According to DFT (r2SCAN), the (0001) surface of Ba3MgIr2O9 [P63/mmc] (ending in Mg over BaO3 and, on the other side, ending in BaO3 over Ir) has a mean surface excess energy per unit area of 1.12 J m⁻² and an average of the principal surface stresses (mean of both faces, tension positive) of -0.9 N/m. According to r²SCAN with HSE06 band edges, a substitutional promethium impurity at the calcium site in calcium hafnium oxide (Ca6HfO8) [Fm-3m] (remark: further charges may be stable) has an unpaired electron count excluding 4f shells at charge +1 of 0.00 and an unpaired electron count excluding 4f shells at charge 0 of 1. According to r²SCAN+rVV10 with HSE06 band edges, a substitutional tellurium impurity at the bismuth site in calcium bismuth fluoride (Ca5Bi3F) [I4/mcm] (Wyckoff site 8h, x = 0.34, y = 0.84, z = 0, growth conditions giving the lowest defect formation energy) has a ΔHf (EF = E_VBM + Eg/2) of 0.16 eV. According to r²SCAN with HSE06 band edges, interstitial Ca in Ca2Pt3O8 [R-3m] (remark: further charges may be stable) has an E(2+/0) - E_VBM of 1.53 eV and an E_CBM - E(2+/0) of 1.39 eV.